compound, space group, system, functional, remark, quadrupole coupling eQVzz/h of ⁹¹Zr [MHz]
monoclinic ZrO2, P21/c, "N on O's site next to Nb on Zr's site, charge -1, spin 1/2, on the O site with 4 Zr at a mean 2.21 Å, about C1 symmetry, nucleus: Zr with 7 O at 2.05 to 2.28 Å, 3.43 Å from the atom with the most spin", PBEsol on HSE06 geometries, not checked against measurements, -20.6